Computed values

Crystal & Symmetry & Method & Density of states N(E) averaged over approximately E$_{F}$ ± 0.2 eV [states/eV per atom] \\
\hline
orthorhombic TiSi & Cmmm, #65 & PBEsol & 0.541 \\